DFT results

| Formula | Space group | System | Functional | Remark | Result |
|---|---|---|---|---|---|
| BaLa2Zn3 | P4/mmm | neutral Zn vacancy (14-fold site), 24-atom cell, from the pure elements | hybrid DFT (HSE06) | doubtful: it includes the strain energy of another functional's geometry | defect formation energy 1.30 eV |
| Sc5PBi3As | Imm2 | - | DFT (r2SCAN) | - | volume 24.1 Å³/atom |
| rhombohedral Sc4PdAu2Ga | R-3m, no. 166 | substitutional indium on the gallium site, 1 out of 4 | OFR2 | doubtful: it includes the strain energy of another functional's geometry | energy of substitution 0.35 eV |
| Fe2Pd6Cu | Fmmm | (100) surface, 5.8 Å film | PET-OMat-S (machine-learned potential) | - | surface energy γ 1.61 J/m^2 |
| orthorhombic Cd3S2Te | Imm2, no. 44 | (010)-oriented surface, t_film = 6.4 Å | r²SCAN+D3(BJ)-ATM+SOC | - | conduction band minimum below the vacuum level 3.83 eV |
| ScZr2Fe | Pnma | (001) surface, 8.5 Å film | HSE03 | - | density of states within about 0.2 eV of the Fermi energy 1.026 states/eV per atom |
| hexagonal Sc7P3 | P63mc, no. 186 | substitutional niobium on the scandium site (site 1 of 3), 1 out of 28 | DFT (r2SCAN) | - | energy of substitution 0.18 eV |
| monoclinic La3MoW2N6 | C2/m, no. 12 | - | DFT (PBEsol) | doubtful: it relaxed to a cell whose proportions differ from the given one's by over 8% | longitudinal wave velocity of the polycrystalline aggregate 6.220 km s⁻¹; aggregate shear-wave velocity V_S 3.639 km s⁻¹; θ_D from the mean sound velocity 498.4 K |
| vanadium(IV) oxide(R) | - | substitutional titanium on the vanadium site, 1 out of 8 | r²SCAN+rVV10 | - | density of states within about 0.4 eV of the Fermi energy 0.393 states/eV per atom; spin polarisation near the Fermi level 99.48 %; net magnetic moment of the simulation cell (spin only) 7 μB; largest local spin magnetic moment μ_spin 1.126 μB |
| monoclinic CuGaSTe | Cc, no. 9 | (010)-oriented surface, t_film = 8.0 Å | DFT (r2SCAN) | - | theoretical min. direct gap 1.609 eV |
| rhombohedral Fe3Co3Ni | R3m, no. 160 | - | SevenNet-l3i5 (machine-learned potential) | - | lowest optical phonon frequency at Γ (imaginary shown as negative) 64.41 cm⁻¹ |
| VRuIrGa | F-43m | (110) surface, 8.5 Å film | BEEF-vdW | doubtful: it includes the strain energy of another functional's geometry | surface energy γ 1.84 J/m^2 |